Calculated properties

compound, space group, case, method, remark, result
B-niobium pentoxide, -, Cd(Nb) defect, r²SCAN, -, "shortest Cd–O separation, defect charge -3 2.13 angstrom; Cd displacement from the ideal lattice site, charge state -3 0.07 angstrom"
5-layer stack of H-MoTe2 in AbA CaC BcB CaC AbA stacking, -, "stacking notation starts at the bottom, capitals mark anions", r2SCAN+rVV10, not checked against measurements, "V_5 − V_4 (mean electrostatic potential at each layer's atoms, layers numbered from the bottom) -57.3 mV; charge transfer (CT) in electrons from lower layer 4 to upper layer 5 1.64 ×10¹² cm⁻²"
a-In-Zn-O (cation ratio In:Zn = 1:5), -, "O atom (bonded to 4 Zn at 1.88 to 2.01 Å), melt-quench model no. 4, without defects", HSE06 on r2SCAN geometries, such values missed their lab check; a learned potential made the glass, NQCC C_Q for ¹⁷O 1.22 MHz
gas-phase ligand-exchange reaction AlF3 + SnCl4 → AlClF2 + SnCl3F, -, -, collision-limit rate theory on PBE0-D3(BJ)//ωB97X-D3(BJ), "not checked against measurements; no saddle was found, and the real rate may be far lower", decadic logarithm of an upper limit on the reaction rate constant in cm³ per molecule per second at 100 °C in the high-pressure limit -16.0; decadic logarithm of an upper limit on the reaction rate constant in cm³ per molecule per second at 200 °C in the high-pressure limit -14.3; decadic logarithm of an upper limit on the reaction rate constant in cm³ per molecule per second at 300 °C in the high-pressure limit -13.2; decadic logarithm of an upper limit on the reaction rate constant in cm³ per molecule per second at 400 °C in the high-pressure limit -12.4
Pca2₁ ZrO2 with Ga on 3.12% and V on 3.12% of the cation sites, -, "zero pressure, single Zr30GaVO64 SQS realization, uniform (no nucleation or domain walls) switching through the tetragonal phase", r2SCAN+rVV10, not checked against measurements, "switching barrier E_b 18.6 meV per formula unit; ΔE between final and initial polarization states, E_final − E_initial, with dopants kept on their original sites 2.8 meV per formula unit; P_s = ΔP/2 along the c axis 46.1 μC/cm²"
the gas-phase abstraction Ta((CH3)3CN)(N(CH3)2)3 + OH → Ta(CH3C(CH2)(CH3)N)(N(CH3)2)3 + H2O, -, -, ωB97M-V//ωB97X-D3(BJ), this method missed its lab check on activation energies, enthalpic barrier at 298 K from infinitely separated reactants along the doublet reaction path -10.2 kJ mol⁻¹
tungsten, Im-3m, "ordered substitutional alloy with Au occupying 1/16 of the W sites, neutral W15Au supercell, space group Pm-3m, uniaxial tension along [100], transverse stresses relaxed", r²SCAN, -, separation of the neighboring tungsten atoms pulled apart most under tensile loading to 0% strain 3.214 angstrom; separation of the neighboring tungsten atoms pulled apart most under tensile loading to 1% strain 3.250 angstrom; separation of the neighboring tungsten atoms pulled apart most under tensile loading to 2.5% strain 3.306 angstrom; separation of the neighboring tungsten atoms pulled apart most under tensile loading to 5% strain 3.401 angstrom; separation of the neighboring tungsten atoms pulled apart most under tensile loading to 7.5% strain 3.498 angstrom; separation of the neighboring tungsten atoms pulled apart most under tensile loading to 10% strain 3.598 angstrom
transition state for the gas-phase ligand-exchange reaction GaF3 + SiCl(CH3)3 → GaClF2 + SiF(CH3)3, -, singlet-state reaction, ωB97X-D3(BJ), -, d(Ga–F) of the breaking bond 1.86 angstrom; Ga-F Mayer bond order (breaking bond) 0.60; d(Si–Cl) of the breaking bond 2.53 angstrom; Si-Cl Mayer bond order (breaking bond) 0.48; distance between the Ga and Cl atoms of the bond being made 2.22 angstrom; Ga–Cl Mayer bond order (forming bond) 0.73
H2O* → OH* + H* on EtCp-precovered Mo(110) (2.3 EtCp/nm²), -, cell cross-section 1.75 nm^2, rev-vdW-DF2, not checked against measurements, reaction energy for separately adsorbed reactants and products -1.58 eV
amorphous SiO2 with 4.1 F per nm², -, "ligand transfer F* + B(CH3)3 → CH3* + BF(CH3)2, which hands CH3 to a top Si atom (originally bonded to 3 O and 1 F), 1.45 nm² cell", transition-state theory on HSE06-D3(BJ)//r2SCAN+rVV10, "r2SCAN+rVV10 missed its lab check on barriers; one patch of a glass that a learned potential made; the surface is metastable, as it has a lower form", "log10 of the reaction rate per free site (s⁻¹) from the gas at 1 Torr and 150 °C -19.6; log10 of the reaction rate per free site (s⁻¹) from the gas at 1 Torr and 250 °C -15.9; log10 of the reaction rate per free site (s⁻¹) from the gas at 1 Torr and 350 °C -13.3; base-10 logarithm of the forward rate constant in s⁻¹ at 150 °C, with the adsorbed state as the initial state -12.8; base-10 logarithm of the forward rate constant in s⁻¹ at 250 °C, with the adsorbed state as the initial state -8.2; base-10 logarithm of the forward rate constant in s⁻¹ at 350 °C, with the adsorbed state as the initial state -5.1"
an S vacancy near the interface of amorphous Al2O3 on monolayer MoS2, -, 1.5 Å into the monolayer MoS2 from interface 1, HSE06+D3(BJ), one site in one model; a broken-symmetry spin state; this method missed its lab check, (0/-1) charge transition level above the VBM of monolayer MoS2 1.40 eV; (-1/-2) charge transition level above the VBM of monolayer MoS2 2.06 eV
"hydroxylated monoclinic ZrO2(001) with a bridging OH coverage of 7.5 per nm², in which 3.7 OH per nm² have been replaced by Br", -, 1.07 nm^2 surface supercell, r2SCAN+rVV10, from a provisional projection, "⟨ICOHP⟩ of Br–Zr bonds, added Br bound to 1 Zr -3.06 eV; mean Br-Zr bond order (ICOBI) for added Br bonded to 1 Zr 0.58"
"reaction of SiH(OH)2-SiH3 with H2O2/HF in water (Si-Si bond oxidation, silicon cluster model)", -, "3 extra explicit H2O, preassociated etchant at 1 mol/L, multistep oxidation", ωB97M-V/SMD//B3LYP-D4, this method missed its lab check, ΔE‡_elec(gas) contribution to ΔG‡ (25 °C) 19.4 kJ mol⁻¹; continuum solvation contribution to ΔG‡ at 25 °C 15.6 kJ mol⁻¹; ΔZPE term of the free-energy barrier ΔG‡ at 25 °C 2.1 kJ mol⁻¹; finite-temperature enthalpy correction to the Gibbs free energy barrier (without ZPVE) at 25 °C -2.9 kJ mol⁻¹; contribution of the entropy of activation to ΔG‡ at 25 °C (−TΔS‡) 57.3 kJ mol⁻¹
reaction Hf(N(CH3)2)3(NH2)(Cp)* + H* → Hf(N(CH3)2)2(NH2)(Cp)* + HN(CH3)2* on Hf/N-terminated HfN(100), -, -, rev-vdW-DF2, a much lower path may exist, "Hf-N separation at the saddle point for the dissociating bond 3.67 angstrom; N–H distance in the transition state, forming bond 1.42 angstrom; magnitude of the imaginary frequency at the transition state in the rigid-slab approximation 615 1/cm; net Bader charge of the adsorbate at the transition state -0.78 e; change in forward activation energy on including zero-point energy -0.01 eV"
the reaction SiClI3* → SiI3* + Cl* on Ni/Si-terminated NiSi(010) (axes b < a < c), -, -, harmonic transition-state theory on RPBE//rev-vdW-DF2, "an adsorbate has partly split; it probably has a faster way to split; only an estimate, as no saddle converged; a reactant or product has no intact minimum", log10 of the backward rate constant in site⁻¹ s⁻¹ at 300 °C and unit coverages 4.9
bulk MgCl2, R-3m, etch reaction MgCl2(s) + 2 Hacnac(g) → Mg(acnac)2(g) + 2 HCl(g) (acnac = 4-iminopent-2-en-2-olate), r2SCAN+rVV10, -, net reaction energy per atom removed 2.16 eV
pentatitanium trisilicide, P6_3/mcm, "Hf diffusing by the vacancy mechanism, at a Ti lattice site with a paired Ti vacancy, rich limits bounded by the pure elements or by spontaneously forming vacancies, no competing compounds included", RPBE on r2SCAN geometries, the same calculation in r2SCAN missed its lab check; a structure wasn't relaxed in its final electronic state; diffusion in real samples may be far faster, diffusion activation energy at the equilibrium vacancy concentration under Ti-rich conditions 5.38 eV; diffusion activation energy at the equilibrium vacancy concentration under Si-rich conditions 4.18 eV
"AlI3 adsorption on Al-terminated θ-phase CuAl2(001) bearing 2.2 preadsorbed 1,1,1,5,5,5-hexafluoroacetylacetonate ligands per nm²", -, "1.83 nm² cell, hfac: hexafluoroacetylacetonate", rev-vdW-DF2, "the surface itself rearranges; the layer rearranges into a higher form than its reference, and a lower one may exist; an adsorbed state may be short-lived; the layer has a lower arrangement that the search missed; the search may have missed a lower arrangement of the layer", net Bader charge of the adsorbate 0.07 e; adsorption-induced work function shift Δφ -0.02 eV; highest unscaled harmonic adsorbate frequency ω_max 390 1/cm
amorphous HfO2 on single-layer WSe2, -, W atom (bonded to 5 Se at 2.47 to 2.54 Å; 3.0 Å from the defect's centre; 2.9 Å into the monolayer WSe2 from the other interface) at a Se vacancy with added 2 F (charge -2; 1.2 Å into the monolayer WSe2 from the interface) in a stack, HSE06 ΔSCF on HSE06+D3(BJ) geometries, atoms' shifts narrowly missed their lab check; one small model of the interface, W 4f BE shift with respect to the mean line of pristine 1L WSe2 -1.27 eV
clean Ta(110) surface, -, "Mo atom (bonded to 6 C, and to 2 Ta of the surface) of intact adsorbed Mo(CO)6, adsorption density 0.81 nm⁻²", PBEsol ΔSCF on r2SCAN+rVV10 geometries, "its lab check passed, but had no case like this; its calibration, in a metal, may not carry over; less sure for a transition metal in a compound", "E_B(Mo 3d5/2) (E_F = 0, calibrated to one experimental line) 228.04 eV"
TaC(100)-supported Nb_2 cluster (bare support), -, lowest-energy structure lying parallel to the surface, r2SCAN+rVV10, -, "d_min(Nb-Nb) in the cluster 2.32 angstrom; d_min(C_surf) 2.06 angstrom; q_B(cluster) 0.66 e; total Hirshfeld spin moment of the cluster 0.4 μ_B; E_adh (vs. isolated cluster at its as-adsorbed geometry, positive if bound) 7.43 eV"
a-In-Zn-O (cation ratio In:Zn = 2:1), -, "H atom (neighbours Zn at 1.70 Å (which has 3 O), In at 1.93 Å (4 O); nearest O at 2.88 and 2.98 Å) at an O vacancy holding one H (charge +1; as H on metal; the missing O was bonded to 1 In and 2 Zn; nearest metals Zn at 1.9 Å, In at 1.9 Å, Zn at 2.4 Å, In at 3.4 Å and In at 3.5 Å)", HSE06 on r2SCAN geometries, "such values missed their lab check, which had only other elements; a learned potential made the glass", ²H C_Q 0.071 MHz; EFG asymmetry parameter η 0.11
"SrZrO3 (perovskite, 8 f.u.) with 1 Bi-for-Sr and 1 Li-for-Sr substitutions", -, "most stable configuration found, fully relaxed, Pm symmetry, pseudocubic a ≤ b ≤ c, clamped single-domain values at 0 K", GGA-PBEsol, "the same calculation in r2SCAN+rVV10 missed its lab check; the cell is polar, so this may be a frozen ferroelectric's response", smallest principal component of the static permittivity tensor 35.9; middle principal value of the diagonalised static permittivity tensor 38.1; highest principal value of the static permittivity tensor 49.8
amorphous phase of In-Ga-Zn-O with 1:1:2 cation stoichiometry, -, "Ga atom (bonded to 4 O; 3.70 Å from the defect) at an O vacancy (charge +2; the missing O was bonded to 2 In and 1 Ga; nearest metals In at 2.3 Å, In at 2.3 Å, Ga at 3.2 Å, Ga at 3.3 Å and Ga at 3.3 Å)", r²SCAN, such values missed their lab check; a learned potential made the glass; includes a lasting rearrangement of the glass, ⁷¹Ga quadrupole coupling constant (C_Q) 8.3 MHz; EFG asymmetry parameter η 0.21
"amorphous Si2N2O with 1.7 NH2, 3.4 OH and 3.4 NH per nm²", -, "etch step (*N)(*O)2Si(NH2) + HF(g) + HF(g) → (*O)2SiF(NH2) + *NH + HF(g) (HF breaking the Si-N back bond, with a second HF as the proton's relay), at the Si that starts bonded to O at 1.63, O at 1.64, N at 1.71 and N at 1.72 Å, whose 1.72 Å bond breaks, 1.18 nm² cell", HSE06-D3(BJ)//r2SCAN+rVV10, "r2SCAN+rVV10 missed its lab check on barriers; a higher saddle may lie on the way; its edge-sharing tetrahedra may be unusually reactive; one patch of a glass that a learned potential made; one site of one small amorphous model; the saddle covers only part of the step; the surface is metastable, as it has a lower form", "ΔE‡ relative to the adsorbed reactants 1.11 eV; ΔE‡ measured from the separated reactants -0.53 eV; reverse activation energy from an intermediate 0.65 eV; max(E_later − E_earlier) over all pairs of states on the reaction pathway, desorption included 1.21 eV"
gaseous AlH(OH2), -, name: aquahydridoaluminium, G0W0@ωB97X-D3(BJ)//ωB97X-D3(BJ), a structure keeps a stray imaginary mode, "ionization energy of occupied level 1, counted from the highest, degenerate levels grouped 7.1 eV"
platinum, Fm-3m, "suspended (111)-oriented film, 1.13 nm in thickness,, 5-atomic-layer slab, ordered O adsorption on the top side at a coverage of 7.5 × 10¹⁴ atoms/cm²", PBEsol + non-self-consistent spin-orbit coupling, -, DOS at E_F per conductor atom 1.53 states/(eV atom)
"RuO2 (110) surface, no adsorbates", -, "etch step *Ru + *OH + HF(g) → *Ru-F + H2O(g) (HF turning OH into H2O; once the site has reacted with 1 HF), 1.18 nm^2 surface supercell", r2SCAN+rVV10, not checked against measurements; a better way to the gas may need less; no saddle was found; r2SCAN+rVV10's magnetism here may be an artefact; the barrier from the intact adsorbed state is unknown, largest cumulative energy rise from any state to a later one on the reaction and desorption pathway 2.41 eV
"m-HfO2(-111) carrying 2.3 terminal OH/nm², 2.3 bridging OH/nm² and 2.3 H2O/nm²", -, "reaction O-H* + AlMe3 → O-AlMe2* + CH4 (first ligand exchange), periodic surface cell, 1.31 nm²", r2SCAN+rVV10, this method missed its lab check on barriers, apparent barrier referenced to separated reactants -1.14 eV; reverse activation energy from the adsorbed products 2.21 eV
gaseous GaMe3(PH3), -, name: trimethyl(phosphine)gallium, G0W0@ωB97X-D3(BJ)//ωB97X-D3(BJ), not checked against measurements, "ionization energy of occupied level 2, counted from the highest, degenerate levels grouped 10.6 eV; ionization energy of occupied level 3, counted from the highest, degenerate levels grouped 13.1 eV; ionization energy of occupied level 4, counted from the highest, degenerate levels grouped 13.4 eV; ionization energy of occupied level 5, counted from the highest, degenerate levels grouped 14.0 eV; ionization energy of occupied level 6, counted from the highest, degenerate levels grouped 14.8 eV; ionization energy of occupied level 7, counted from the highest, degenerate levels grouped 21.1 eV"
single Cu adatom at an A step (with a square microfacet) of Pd(111), -, -, r2SCAN+rVV10, the slab's magnetism may be an artefact, "energy change for attachment to the step from the lower terrace, relative to the terrace site -0.793 eV"
ditantalum nitride, P-31m, "Pt diffusing by the vacancy mechanism, at a Ta lattice site with a paired Ta vacancy, rich limits bounded by the pure elements or by spontaneously forming vacancies, no competing compounds included", optB86b-vdW on r2SCAN geometries, the same calculation in r2SCAN missed its lab check; diffusion in real samples may be far faster, diffusion activation energy at the equilibrium vacancy concentration under Ta-rich conditions 5.69 eV; diffusion activation energy at the equilibrium vacancy concentration under N-rich conditions 4.14 eV